DFT results

amorphous SiO2 with 4.1 F per nm², reaction F* + MoOCl4 → Cl* + MoOFCl3, 1.45 nm² cell by HSE06-D3(BJ)//r2SCAN+rVV10 (remark: r2SCAN+rVV10 missed its lab check on barriers; a higher saddle may lie on the way; one patch of a glass that a learned potential made; the slab has a lower form) => energy barrier with respect to the adsorbed state 1.46 eV, TS energy relative to separated reactants 0.58 eV
amorphous HfO₂ surface with an OH density of 6.7 nm⁻², reaction C7H5O2* + H* → PhCOOH at a full inhibitor layer of benzoic acid (bound by PhCOOH + OH* → C7H5O2* + H2O; 5.0 per nm²), 1.19 nm² cell by transition-state theory on r2SCAN+rVV10 (remark: this method missed its lab check on layers' densities and losses; one patch of a glass that a learned potential made) => Arrhenius Ea,fwd at 250 °C 0.81 eV, log₁₀(Af/s⁻¹) at 250 °C 13.6, log10 of the first-order rate constant of the forward reaction in s⁻¹ at 250 °C 5.8, lg(k_rev/s⁻¹), T = 250 °C 11.7, Arrhenius activation energy for product desorption into the gas phase at 250 °C 1.06 eV, log10 of the product desorption prefactor in s⁻¹ (250 °C) 19.0
bare Ru(0001), bis(hexafluoroacetylacetonato)copper adsorbed on a full inhibitor layer of (dimethylamino)trimethylsilane (bound by SiMe3(NMe2) → SiC5H14N* + ½ H2; 1.9 per nm²), 1.57 nm² cell by r2SCAN+rVV10 (remark: not checked against measurements; the adsorbed precursor is ionized, so this holds only at about one per cell) => molecular ΔE_ads (negative for binding) -1.21 eV
TiN(100) (clean surface), H2 adsorbed on a full inhibitor layer of thiophene (bound by thiophene → C4H3S* + ½ H2; 3.9 per nm²), 1.78 nm² cell by rev-vdW-DF2//r2SCAN+rVV10 (remark: r2SCAN+rVV10 missed its lab check on layers' densities and losses) => molecular ΔE_ads (negative for binding) -0.19 eV
bare W(110), HfCl4 adsorbed on a full inhibitor layer of (3-aminopropyl)triethoxysilane (bound by APTES → SiC7H18NO2* + C2H5O*; 1.3 per nm²), less one molecule per cell,, 1.48 nm² cell by optB88-vdW//r2SCAN+rVV10 (remark: not checked against measurements) => molecular ΔE_ads (negative for binding) -2.98 eV